ScNb2Pt9 [P4/mmm, tetragonal] / DFT-r2SCAN / states at Fermi level with spin-orbit coupling 0.67 per eV per atom / cohesive energy with spin-orbit coupling 6.03 eV/atom
Au8InAl2 [C2/m, monoclinic] / DFT-r2SCAN / field gradient Vzz (In) -7.71 ×10²¹ V/m² / field gradient's asymmetry (In) 0.39 / quadrupole coupling size (In) 144 MHz / highest NQR line (In) 23.7 MHz / field gradient Vzz (Al) -1.32 ×10²¹ V/m² / field gradient's asymmetry (Al) 0.51
RbTl2CuO2 [Pnnm, orthorhombic] / r²SCAN+rVV10 / hole mass (along b) 3.5 m_e / hole mass (along c) 3.6 m_e / hole mass (along a) 3.6 m_e
Nd(SeO3)Cl [Pnma, orthorhombic] / DFT-HSE06 (remark: 4f levels left out) / theoretical least direct gap 5.71 eV
Hf2ZrPd [P4/mmm, tetragonal] / DFT-r2SCAN / resistivity times mean free path along worst axis 13.3 ×10⁻¹⁶ Ω m²
C3H14Cl5N [Cc, monoclinic] / r²SCAN+rVV10 / distance to the next valence band 0.00 eV
C16H12 [P21/c, monoclinic] / r²SCAN+rVV10 / bulk over shear modulus 2.45 / longitudinal sound speed 3.79 km/s / transverse sound speed 1.95 km/s / mean sound speed 2.18 km/s / Debye temperature 309 K / minimum lattice thermal conductivity 0.97 W/(m K)
Pb5I2F8 [R3m] / r²SCAN+rVV10 / electrons per atom (filled shells, Pb 6s) 1.9 / band centre from the valence band top (filled shells, Pb 6s) -5.73 eV / electrons per atom (filled shells, Pb 6p) 0.9 / band centre from the valence band top (filled shells, Pb 6p) -3.83 eV / electrons per atom (filled shells, I 5p) 5.3 / band centre from the valence band top (filled shells, I 5p) -1.10 eV
AgNiS4 [P2/c, monoclinic] / DFT-r2SCAN / interband ε2 (0.5 eV) 20 / interband ε2 (0.75 eV) 7.1 / interband ε2 (1 eV) 4.5 / interband ε2 (1.25 eV) 4.8 / interband ε2 (1.5 eV) 8.4 / interband ε2 (2 eV) 8.9
ZrRhIrIn [I-4m2, tetragonal] / DFT-r2SCAN / interband ε2 (3 eV) 18 / interband ε2 (5 eV) 13
Cu2GeTe4 [I-42m, tetragonal] / r²SCAN+rVV10 / absorption of a small sphere in water (400 to 700 nm) 17 μm²/μm³ / absorption of a small sphere in water (700 to 1350 nm) 17 μm²/μm³
C16H18N2O9 [P1, triclinic] / r²SCAN+rVV10 / mean Bader basin volume (C) 9.0 Å³ / mean Bader basin volume (H) 3.6 Å³ / mean Bader basin volume (O) 17.7 Å³ / mean Bader basin volume (N) 14.3 Å³
SrRh2Sb2 [I4/mmm] / DFT-r2SCAN / reflectance (450 nm) 41 % / reflectance (550 nm) 45 % / reflectance (633 nm) 49 % / reflectance (650 nm) 49 %
Ca2Pt4Ga3 [Cmce, orthorhombic] / DFT-r2SCAN / volume 17.8 Å³/atom
InSnF5 [Immm, orthorhombic] / r²SCAN shifted to the HSE06 gap / onset of direct absorption at 1 per μm 4.86 eV / theoretical onset above band gap 1.22 eV / onset of direct absorption at 10 per μm 4.87 eV / direct absorption at 589 nm 0.00 per μm / efficiency of an ideal solar cell 0.5 μm thick by direct absorption 0.0 %
LaY5Mg6 [Cmmm, orthorhombic] / DFT-r2SCAN / log moment slope with log volume 0.80 / hydrostatic bulk modulus 40.9 GPa
ReTeS [F-43m] / DFT-r2SCAN / field gradient Vzz (S) -7.18 ×10²¹ V/m² / field gradient's asymmetry (S) 0.00 / quadrupole coupling size (S) 12.1 MHz / highest NQR line (S) 6.03 MHz
CrRuRhSi [F-43m] / DFT-r2SCAN / mean Bader charge (Cr) 0.96 e / mean Bader charge (Ru) -0.67 e / mean Bader charge (Rh) -0.77 e / mean Bader charge (Si) 0.48 e
CaCoP [P4/nmm, tetragonal] / r²SCAN+rVV10 / mean Bader charge (Ca) 1.26 e / mean Bader charge (Co) 0.03 e / mean Bader charge (P) -1.30 e
Tl3MoF7 [Cm, monoclinic] / r²SCAN+U / Curie Weiss temperature 0.31 K
Ti3VIn2N2 [P3m1, trigonal] / DFT-r2SCAN / log moment slope with log volume 3.02 / hydrostatic bulk modulus 150 GPa
Ag4In2Ga [P3m1] / DFT-r2SCAN / plasma frequency 7.21 eV / rms Fermi velocity 11.1 ×10⁵ m/s / resistivity times mean free path 11.1 ×10⁻¹⁶ Ω m² / lowest plasma frequency 6.98 eV / highest plasma frequency 7.32 eV / resistivity times mean free path along best axis 10.3 ×10⁻¹⁶ Ω m²
Pr2CBr [P63/mmc, hexagonal] / DFT-r2SCAN / nearest neighbours (Pr–C) 2.62 Å / nearest neighbours (Pr–Br) 3.25 Å
Rh2InSn2 [Pmmn, orthorhombic] / DFT-r2SCAN / electrons per atom (filled shells, Rh 4d) 8.5 / band centre from the Fermi level (filled shells, Rh 4d) -2.65 eV / electrons per atom (filled shells, In 5s) 1.1 / band centre from the Fermi level (filled shells, In 5s) -6.60 eV / electrons per atom (filled shells, In 5p) 2.0 / band centre from the Fermi level (filled shells, In 5p) -4.16 eV
Mo2Rh9Pd [P4/mmm, tetragonal] / DFT-r2SCAN / permittivity at 633 nm (ε1) -26 / permittivity at 633 nm (ε2) 45
Y4Ag3Al [P4/mmm, tetragonal] / DFT-r2SCAN / resistivity times mean free path along worst axis 20.0 ×10⁻¹⁶ Ω m²
LaYMg2Ag4 [R-3m] / DFT-r2SCAN / mean Bader basin volume (La) 23.6 Å³ / mean Bader basin volume (Y) 16.3 Å³ / mean Bader basin volume (Mg) 8.3 Å³ / mean Bader basin volume (Ag) 31.0 Å³
Sr4CoRe2O12 [R-3m, rhombohedral] / r²SCAN+U / hole mass (in the ab plane) 4.2 m_e
NaCaLuH6 [P-6, hexagonal] / r²SCAN shifted to the HSE06 gap / refractive index at long wavelengths 1.99 / electronic permittivity 3.97 / refractive index at 589 nm 2.06 / birefringence at long wavelengths 0.007 / birefringence at 589 nm 0.000 / Abbe number 21
Sr2CaPd4Sb3 [P-4m2, tetragonal] / DFT-r2SCAN / quadrupole coupling size (Ca) 3.47 MHz / highest NQR line (Ca) 0.744 MHz
Li2SrUCl8 [Cmmm, orthorhombic] / r²SCAN+U / distance to the next valence band of its spin 0.08 eV / distance to the valence top of the other spin 0.92 eV
LaZn3P3 [P63/m, hexagonal] / DFT-r2SCAN / gap slope with pressure -22.6 meV/GPa / theoretical gap slope with log volume 1.27 eV / theoretical least direct gap slope with log volume 1.73 eV / hydrostatic bulk modulus 56.1 GPa